First-principles data

TaTi (space group Pmmm), superlattice, 1/1 stacking by r2SCAN-L → D(E) averaged from about 0.4 eV below to about 0.4 eV above EF 1.273 states/eV per atom
MgZn3Hg2Te2Se4 (space group Cm) by HSE → theoretical density 5.972 g cm⁻³, average nearest-neighbor distance 2.543 Å, cell length a 22.19 Å, lattice constant b 4.270 Å, c lattice constant 7.001 Å, β (conventional cell) 90.24 degrees
ScGaInAlN4 (space group Pm), superlattice, 1/1 stacking by HSE (remark: doubtful: the cells may differ in a second way, such as a distortion that only some of them made, so their differences needn't come from the stated change) → computed energy band gap 2.8 eV
Sc3BiSbTe (space group P2/c), superlattice, 2/2 stacking by DFT-LDA → D(E) averaged from about 0.4 eV below to about 0.4 eV above EF 0.457 states/eV per atom
NbWC2 (space group Pmc21), 2 + 2 superlattice by r²SCAN → theoretical density 11.35 g cm⁻³, average nearest-neighbor distance 2.214 Å, cell length a 2.851 Å, lattice constant b 5.986 Å, c lattice constant 5.155 Å, W–neighbour distance averaged over the 6 closest atoms 2.208 Å
CsRbZn2SbP (space group P3m1), superlattice, 1/1 stacking by PET-OMat-S (machine-learned potential) → K0 27 GPa
InSnCu2 (space group P-3m1), superlattice, 4/4 stacking by optPBE-vdW → D(E) averaged from about 0.4 eV below to about 0.4 eV above EF 0.365 states/eV per atom
M-type LuTaO4 (space group C2/c) by HSE → average electron effective mass 1.43 m_0
PtAuAl (space group Cmme), superlattice, 2/2 stacking by HSE → computed energy band gap 0.0 eV
Co10CuPd (space group P-6m2), superlattice, 1/1 stacking by EAM (force field) → K0 174 GPa
Na2SrSeS (space group P3m1), 1 + 1 superlattice by SCAN0 → computed energy band gap 4.6 eV
Cr4Fe2AlGa (space group Pmmm), superlattice, 1/1 stacking by r²SCAN → theoretical density 7.608 g cm⁻³, average nearest-neighbor distance 2.416 Å, cell length a 2.861 Å, lattice constant b 3.888 Å, c lattice constant 8.170 Å, Al–neighbour distance averaged over the 14 closest atoms 2.619 Å
SnSeS (space group Pc), superlattice, 2/2 stacking by HSE → average volume per atom 32 Å³ per atom
FePd2Cu (space group P4/mmm) by v2-sregTM → computed energy band gap 0.0 eV
HfZr3Ti3In (space group P-6m2), 1 + 1 superlattice by LDA+SOC → D(E) averaged from about 0.4 eV below to about 0.4 eV above EF 1.246 states/eV per atom
Hf2TiN (space group Cmmm) by PET-OMAD-S (machine-learned potential) → formation energy per atom -0.9 eV atom⁻¹